[LDA on r2SCAN+rVV10 geometries] a free-standing (0001) film of 7 cation layers cut from α (corundum, R-3c) Al2O3, indexed on a 4.8 × 4.8 × 13.0 Å cell, 2×2 cell, bare, doped with 2 Ca for Al and 1 O vacancy per 78 Å² cell, dopants in the second cation layer (remark: the same calculation in r2SCAN+rVV10 missed its lab check; includes a lasting rearrangement of the host with the dopants in the middle): segregation energy from the film's middle (negative if favorable) = -0.559 eV per Ca